First-principles data

δ-WN; GGA-PBE; density of states within about 0.2 eV of the Fermi level: 0.497 states/eV per atom; mean Fermi velocity: 7.215 10⁵ m/s
FeCl$_{2}$ (iron chloride), two-dimensional crystal; r²SCAN; net magnetic moment: 1.33 μB per atom
FePt$_{4}$Co$_{3}$ intermetallic [P$\bar{4}$m2], under biaxial strain of -0.75% in the (001) plane; EAM (force field); volume: 12.8 Å³ per atom
CaNa$_{2}$OF$_{2}$ [P4/mmm], under biaxial strain of -1% in the (001) plane; PET-OMat-S+D3(BJ) (machine-learned potential); volume: 16.2 Å³ per atom